Simulation summary

r²SCAN+rVV10 predicts that the etch step (*O)2SiF2 + Cl2(g) → (*O)SiClF2 + *OCl (Cl2 breaking the Si-O back bond; once the site has reacted with 1 HF) on non-crystalline SiO2 with 4.1 F atoms per square nanometre (at a site where one Si atom starts bonded to F at 1.56, F at 1.57, O at 1.60, O at 1.60 Å, 1.45 nm² cell) (remark: one patch of a glass that a learned potential made; one site of one small amorphous model; the surface is metastable, as it has a lower form) has a ΔE_ZPE for the barrier measured from the adsorbed state of -0.02 eV, a difference in zero-point vibrational energy between the transition state and the separated reactants of 0.00 eV, a zero-point energy change upon adsorption prior to reaction of 0.02 eV and a change in zero-point energy from the separated reactants to the product of 0.01 eV. DFT (r2SCAN) gives a pair made of carbon incorporated on the oxygen sublattice and gallium incorporated on the zirconium sublattice in monoclinic zirconium oxide (charge +1, on the O site with 3 Zr at 2.05 to 2.16 Å, atom: C with 2 O at 1.43 to 1.44 Å, 1 Ga at 1.89 Å and 1 Zr at 2.40 Å, part of the defect) a ground-state Bader charge of C of 0.24 e. rev-vdW-DF2//r²SCAN+rVV10 predicts that the ligand transfer Cl* + CF3COOH → CF3COO* + HCl, which hands CF3COO to a top Mg atom (originally bonded to 5 Cl) on MgCl2(10-14) facet (1.56 nm² cell) (remark: not checked against measurements) has a binding energy of the reactant on the surface before reaction (negative if bound) of -0.92 eV, a net reaction energy including product desorption, relative to the separated reactants of -0.07 eV, a reaction energy from the separated reactants to the adsorbed products, before desorption of -0.39 eV, an E_des of the gaseous product of 0.32 eV and a reaction energy from the separated reactants to the separated products, in the surface's lowest form found of -0.11 eV. hybrid DFT (HSE06) gives a pair made of aluminum incorporated on the lanthanum sublattice and silicon incorporated on the lanthanum sublattice in hexagonal lanthanum(III) oxide (in its lowest form at each charge) (remark: depends on the cell's size; not checked against measurements) a trace of the relaxation volume tensor for q = -1, EF at the VBM of 5.6 Å3, a trace of the relaxation volume tensor for q = -1, EF at the CBM of 4.7 Å3, a gradient of formation energy against tensile biaxial strain, (001) plane, charge -1, p-type limit (EF at VBM) of 116 meV/%, a strain derivative of the defect formation energy for uniaxial stress along [100] (tensile strain positive), charge state -1, EF at the VBM, minimum over defect orientations of 2 meV/% and a strain coefficient of the formation energy (tension positive) for uniaxial loading along [100] with free lateral relaxation, most positive over orientations, charge -1, Fermi level at EV of 54 meV/%. HSE06 ΔSCF on r²SCAN+rVV10 geometries gives a surface Hf atom (bonded to 8 O; 2.2 Å below the adsorbate-free surface's top heavy atom) beside reacted XeF2 (split into Xe (with no bond to the surface) and 2 × F (on Hf)) on hydroxylated monoclinic HfO2(-111), with 2.3 terminal OH, 2.3 bridging OH and 2.3 H2O per nm² (coverage 0.76 per nm²) (remark: its lab check passed, but had no case like this; other products may be lower; less sure for a transition metal in a compound) a Hf 4f7/2 chemical shift referenced to the substrate's own Hf 4f7/2 line of 0.12 eV. r²SCAN+rVV10 predicts that (Ga, Gd)-codoped w-AlN with Ga on 4.17% and Gd on 4.17% of cation sites (stress-free, one quasi-random Al44Ga2Gd2N48 cell) has a static relative permittivity εr normal to c at constant strain of 8.25 and an εzz (static, z ∥ c) at constant strain of 9.69. hybrid DFT (HSE06) predicts that O vacancy in amorphous In–Sn–O with a cation ratio In:Sn of 9:1 (mean over 6 sites with 4 In around the O site) (remark: a learned potential made the glass; probably too shallow; leaves out levels buried in the valence band; some of its traps are shallow in r2SCAN, and may ionise in a larger cell) has an ε_def − E_CBM (occupied Kohn-Sham level), q = 0 of -0.46 eV. hybrid DFT (HSE06) predicts that a Ga vacancy near the interface of SiO2 on polar Al0.25Ga0.75N (5.8 Å into the Al0.25Ga0.75N from interface 1, the metal face, (0001), of Al0.25Ga0.75N against SiO2, at a site bonded to 4 N) (remark: one site in one model; a metastable level; the defect moves or rebonds away from this site; not converged with the cell's size; a broken-symmetry spin state; this method missed its lab check; includes rebonding) has an ET,vert(+2→+1) − EV(Al0.25Ga0.75N) of 2.71 eV, a reorganisation energy released in charge state +1 after vertical charge transition from +2 of 1.28 eV and a configuration coordinate displacement ΔQ for the +2/+1 transition of 11.3 amu^½ Å. DFT (r2SCAN) gives a pair made of aluminum incorporated on the gallium sublattice and indium incorporated on the gallium sublattice in monoclinic gallia (charge 0, on the Ga site with 6 O at 1.94 to 2.07 Å) (remark: such values missed their lab check) a defect-induced change in the 1s binding energy of one oxygen atom 3.2 Å from the center of the defect (initial-state model, relative to the perfect crystal) of -0.19 eV, a defect-induced change in the 1s binding energy of one oxygen atom 3.3 Å from the center of the defect (initial-state model, relative to the perfect crystal) of -0.09 eV, an initial-state O 1s core-level binding-energy shift relative to the perfect crystal, averaged over 2 atoms 3.5 Å from the defect center of -0.06 eV and a defect-induced change in the 1s binding energy of one oxygen atom 3.7 Å from the center of the defect (initial-state model, relative to the perfect crystal) of 0.14 eV. PBEsol on HSE06 geometries predicts that a pair made of fluorine incorporated on the oxygen sublattice and zirconium incorporated on the yttrium sublattice in cubic yttrium(III) oxide (charge +1, spin 1/2, on the Y site with 6 O at a mean 2.28 Å, about C1 symmetry, nucleus: O with 4 Y at 2.24 to 2.32 Å, 3.9 Å from the atom with the most spin) has an isotropic ¹⁷O hyperfine constant A_iso of -8.38 MHz, an A_dip(¹⁷O) (A∥ = A_iso + 2A_dip) of -1.75 MHz, a ¹⁷O quadrupolar coupling constant CQ of -0.62 MHz and a net unpaired spin inside the atomic Voronoi polyhedron of 0.032 electrons. DFT (r2SCAN) gives an O atom (bonded to 3 In and 1 Zn; 3.00 Å from the defect) at interstitial H (charge -1; as H on metal; nearest metals Zn at 1.7 Å, Zn at 1.7 Å, Zn at 2.1 Å, Zn at 2.6 Å and In at 3.1 Å) in amorphous indium-zinc oxide (1:5 In:Zn) (remark: such values missed their lab check; a learned potential made the glass; usually not the lowest form at this charge; the sign means little, as η is near 1) a ¹⁷O quadrupole coupling constant (C_Q) of -1.78 MHz and a quadrupolar asymmetry parameter ηQ of 0.99. RPBE on rescaled r²SCAN geometries predicts that interstitial argon (Ar_i) diffusion in TiAlN2 [I41/amd, #141] (at rest Ar takes a site of N and pushes that atom out) (remark: not checked against measurements; the small cell strains the interstitial, raising its energy; the small cell strains the saddle, raising its energy) has an Em (3D diffusion, without ZPE) of 2.34 eV and an Em for 3D diffusion (incl. r2SCAN ZPE) of 2.33 eV. rev-vdW-DF2 gives the conversion of adsorbed HCOOH to adsorbed CHOH plus adsorbed oxygen on Ru(10-15) covered beforehand by 0.6 p-cymene per nm² (1.69 nm² cell, cymene: p-cymene) (remark: the barrier may be far too high, as the path may not begin at the reactant's lowest pose; the search may have missed a lower arrangement of the layer) a stretched O-C bond length in the TS geometry (bond breaking) of 1.91 Å, a ν_imag of the transition state (magnitude, slab frozen) of 298 cm-1, a net atomic Bader charges summed over the adsorbate in the transition state of -0.71 e and a zero-point energy correction to the forward activation energy of -0.05 eV. ωB97M-V/SMD//B3LYP-D4 predicts that Ge-Si bond breaking by OH⁻(aq) in SiGe modeled as a Ge(SiH3)(OH)F-SiH3 cluster (3 further explicit waters, etchant at 1 mol/L, associative path) (remark: this method missed its lab check) has an E_elec(RC) rel. to isolated reactants of -65.8 kJ/mol, an electronic energy change from the isolated reactants to the first TS (germanium–oxygen bond formation and hydrogen transfer) of -49.6 kJ/mol, a relative electronic energy of the first intermediate (adduct, separated reactants = 0) of -90.6 kJ/mol, a ΔE(TS2, Ge–Si cleavage) relative to separated reactants of -1.4 kJ/mol, a ΔEel(separated reactants → IM2, bond broken and new group on the central atom) of -2.5 kJ/mol and an E_elec(TS3, H transfer) − ΣE_elec(isolated reactants) of 18.4 kJ/mol. DD-PBE0 on r²SCAN geometries gives Y interstitial in a-In2O3 (charge +3, mean over cells) (remark: not checked against measurements; a learned potential made the glass) an activation barrier for moving 10 Å from the ground-state site of 3.73 eV. HISS gives N on O's site next to interstitial H in InGaZnO4 [P2/m] (with its cations ordered, on the O site with 2 Ga + 2 Zn neighbours at a mean 2.03 Å, net spin 1 μB at charge +1 and 0 μB at charge 0, in a metastable form at charge 0) (remark: one charge is never the lowest (negative U); the pair isn't bound at some charges; such barriers missed their lab check, and real ones can be far lower) a classical barrier for electron capture at charge state +1 (configuration-coordinate diagram) of 0.07 eV, an Eb (Marcus), electron capture, q = +1 of 0.06 eV, a classical hole-capture energy barrier from the crossing of the configuration-coordinate curves, initial charge 0 of 0.22 eV and an activation barrier for capture of a hole at charge 0, Marcus model of 0.07 eV.